Computed values

## CsCuCdS2 (space group Cmme), on the lattice of CsCuCdSe2
r²SCAN results
mean distance to the nearest neighbour: 2.569 Å
mean distance from the S site to its first shell of neighbours: 2.159 Å

## rhombohedral TiNBr (space group R-3m, no. 166), ε = -3% along [11-20], all other strain components zero
r2SCAN+D3(BJ) results
mean distance to the nearest neighbour: 2.226 Å
shortest distance from Ti to its first shell of neighbours: 1.980 Å
longest distance from Ti to its first shell of neighbours: 2.026 Å

## orthorhombic ZrRu3O8 (space group Immm, no. 71), at the lattice parameters of TiRu3O8
r²SCAN results
mean distance to the nearest neighbour: 1.927 Å
mean distance from the Zr site to its 6 nearest neighbours: 2.045 Å

## tetragonal Ag4CuAu3Bi4 (space group I-42m, no. 121), at the lattice parameters of Ag4CuAu3Sb4
GGA-PBEsol results
mean distance to the nearest neighbour: 2.744 Å
mean distance from the Bi site to its 9 nearest neighbours: 2.976 Å

## tetragonal In2GaPSb2 (space group P-4m2, no. 115), at the lattice parameters of In2GaAsSb2
r²SCAN results
mean distance to the nearest neighbour: 2.674 Å
mean distance from the P site to its 4 nearest neighbours: 2.637 Å

## tetragonal YScAg2 (space group P4/mmm, no. 123), at the lattice parameters of YScCu2
r²SCAN results
mean distance to the nearest neighbour: 2.857 Å
mean distance from the Ag site to its 13 nearest neighbours: 3.051 Å

## trigonal Mg2CdZn3Te6 (space group P3m1, no. 156), (0001) plane strained biaxially by +2.4%, remaining dimensions unchanged
r²SCAN results
mean distance to the nearest neighbour: 2.739 Å
shortest distance from Mg to its first shell of neighbours: 2.803 Å
longest distance from Mg to its first shell of neighbours: 2.822 Å

## hexagonal Au3Ag3Sn2 (space group P-6m2, no. 187), at the lattice parameters of Ni3Ag3Sn2
r²SCAN results
mean distance to the nearest neighbour: 2.760 Å
mean distance from the Au site to its 12 nearest neighbours: 2.809 Å

## rhombohedral Cd3Pb2STe4 (space group R3m, no. 160), at the lattice parameters of Cd3Hg2STe4
r²SCAN results
mean distance to the nearest neighbour: 2.749 Å
mean distance from the Pb site to its 4 nearest neighbours: 2.981 Å

## tetragonal RbAgSe (space group P4/nmm, no. 129), at the lattice parameters of RbNaSe
HSE results
mean distance to the nearest neighbour: 3.087 Å
mean distance from the Ag site to its 4 nearest neighbours: 2.858 Å

## cubic WPt3 (space group Pm-3m, no. 221), at the lattice parameters of WNi3
r²SCAN results
mean distance to the nearest neighbour: 2.554 Å
mean distance from the Pt site to its 12 nearest neighbours: 2.554 Å

## rhombohedral Mn5S2Te3 (space group R3m, no. 160), at the lattice parameters of Zn5S2Te3
r²SCAN results
mean distance to the nearest neighbour: 2.472 Å
mean distance from the Mn site to its 4 nearest neighbours: 2.542 Å

## tetragonal TiTaZn4 (space group P4/mmm, no. 123), at the lattice parameters of TiVZn4
r²SCAN results
mean distance to the nearest neighbour: 2.631 Å
mean distance from the Ta site to its 12 nearest neighbours: 2.770 Å

## wolframite-type ScTaO4 (space group P2/c), -3% uniaxial strain along [010], other dimensions held
r²SCAN results
mean distance to the nearest neighbour: 1.941 Å
shortest distance from Sc to its first shell of neighbours: 2.055 Å
longest distance from Sc to its first shell of neighbours: 2.142 Å

## In5Al (space group C2/m), on the lattice of In5Sn
GGA-PBEsol results
mean distance to the nearest neighbour: 3.106 Å
mean distance from the Al site to its 12 nearest neighbours: 3.324 Å

## rhombohedral In2Ga2P3Sb (space group R3m, no. 160), at the lattice parameters of In2Ga2As3Sb
r²SCAN results
mean distance to the nearest neighbour: 2.552 Å
mean distance from the P site to its 4 nearest neighbours: 2.584 Å

## tetragonal PdO (space group P42/mmc), +3% uniaxial strain along [001], other dimensions held
r²SCAN results
mean distance to the nearest neighbour: 2.061 Å
shortest distance from O to its first shell of neighbours: 2.061 Å
longest distance from O to its first shell of neighbours: 2.061 Å

## Hg8Se5Te3 (space group P3m1), on the lattice of Cd8Se5Te3
r²SCAN results
mean distance to the nearest neighbour: 2.701 Å
mean distance from the Hg site to its 4 nearest neighbours: 2.728 Å

## CaAlLaGa (space group F-43m), on the lattice of CaMgLaGa
r²SCAN results
mean distance to the nearest neighbour: 3.306 Å
mean distance from the Al site to its 8 nearest neighbours: 3.306 Å

## hexagonal CdPbSSe (space group P-6m2, no. 187), at the lattice parameters of MgPbSSe
r2SCAN+rVV10 results
mean distance to the nearest neighbour: 2.816 Å
mean distance from the Cd site to its 7 nearest neighbours: 2.806 Å

## monoclinic In3Ga2P4Sb (space group Cm, no. 8), strained +1.5% in shear between [100] and [010]
HSE results
mean distance to the nearest neighbour: 2.451 Å
shortest distance from Sb to its first shell of neighbours: 2.611 Å
longest distance from Sb to its first shell of neighbours: 2.800 Å

## monoclinic In2Al2N3P (space group Cm, no. 8), ε = +1.5% along [001], all other strain components zero
r²SCAN results
mean distance to the nearest neighbour: 2.028 Å
shortest distance from P to its first shell of neighbours: 2.280 Å
longest distance from P to its first shell of neighbours: 2.421 Å

## tetragonal Sc2RuCd2 (space group I4/mmm, no. 139), at the lattice parameters of Sc2RuZn2
r²SCAN results
mean distance to the nearest neighbour: 2.738 Å
mean distance from the Cd site to its 14 nearest neighbours: 3.025 Å

## tetragonal V2Sn (space group I4/mmm, no. 139), (100) plane strained biaxially by +2%, remaining dimensions unchanged
r²SCAN results
mean distance to the nearest neighbour: 2.666 Å
shortest distance from Sn to its first shell of neighbours: 2.829 Å
longest distance from Sn to its first shell of neighbours: 2.879 Å

## ZnSe (space group R3m), on the lattice of ZnS
r²SCAN results
mean distance to the nearest neighbour: 2.333 Å
mean distance from the Se site to its 4 nearest neighbours: 2.334 Å

## orthorhombic Ti3HfC3N (space group Amm2, no. 38), at the lattice parameters of Ti3NbC3N
r²SCAN results
mean distance to the nearest neighbour: 2.146 Å
mean distance from the Hf site to its 6 nearest neighbours: 2.213 Å

## cubic LiYRhAs (space group F-43m, no. 216), at the lattice parameters of LiYRhSb
r²SCAN results
mean distance to the nearest neighbour: 2.867 Å
mean distance from the As site to its 8 nearest neighbours: 2.867 Å

## rhombohedral InAl4P2Sb3 (space group R3m, no. 160), at the lattice parameters of InAl4P2As3
r²SCAN results
mean distance to the nearest neighbour: 2.412 Å
mean distance from the Sb site to its 4 nearest neighbours: 2.538 Å

## trigonal Sc2Se3 (space group P-3m1, no. 164), at the lattice parameters of Sc2S3
r2SCAN+D3(BJ) results
mean distance to the nearest neighbour: 2.590 Å
mean distance from the Se site to its first shell of neighbours: 2.652 Å

## GaAlBiSb (space group Cc), +1.5% shear strain between [001] and [010]
r²SCAN results
mean distance to the nearest neighbour: 2.685 Å
shortest distance from Bi to its first shell of neighbours: 2.732 Å
longest distance from Bi to its first shell of neighbours: 2.758 Å

## monoclinic Cd4MgZnSe5Te (space group Cm, no. 8), (001) plane strained biaxially by -3%, remaining dimensions unchanged
HSE results
mean distance to the nearest neighbour: 2.541 Å
shortest distance from Se to its first shell of neighbours: 2.449 Å
longest distance from Se to its first shell of neighbours: 2.640 Å

## SrZn2AgGa (space group I4mm), on the lattice of SrZn2InGa
r²SCAN results
mean distance to the nearest neighbour: 2.773 Å
mean distance from the Ag site to its 5 nearest neighbours: 2.713 Å